DFT results

| Crystal | System | Theory | Widest C–Nb–O angle [°] |
|---|---|---|---|
| gaseous Nb(O)Et3⁻ | doublet, anion of: triethyloxoniobium | ωB97X-D3(BJ) | 118 |